Calculations on CuAsSe2 [Pna21] with PET-OMAD-S (machine-learned potential) (remark: doubtful: it relaxed to a cell whose proportions differ from the given one's by over 8%; without LO-TO splitting) yield a highest zone-center phonon of 234 cm⁻¹.

With PET-OMat-S (machine-learned potential), we obtain for ZnBaSe2 [#84] (remark: without LO-TO splitting) a highest zone-center phonon of 230 cm⁻¹.

With GGA-PBEsol, we obtain for ZnMn2O6 [#162] (remark: without LO-TO splitting) a highest zone-center phonon of 660 cm⁻¹.

Calculations on K2HF [#166] with GGA-PBEsol (remark: without LO-TO splitting) yield a highest zone-center phonon of 699 cm⁻¹.

With GGA-PBEsol, we obtain for Ba3WO6 (tribarium tungstate) [#12] (remark: without LO-TO splitting) a highest zone-center phonon of 778 cm⁻¹.

Calculations on CuAgYLa [#99] with GGA-PBEsol (remark: without LO-TO splitting) yield a highest zone-center phonon of 144 cm⁻¹.

Calculations on Li3ClI2 [#44] with PET-OMat-S (machine-learned potential) (remark: without LO-TO splitting) yield a highest zone-center phonon of 343 cm⁻¹.

Calculations on Ga2Pt7Ba3 [#12] with MACE-MPA-0 (machine-learned potential) (remark: without LO-TO splitting) yield a highest zone-center phonon of 224 cm⁻¹.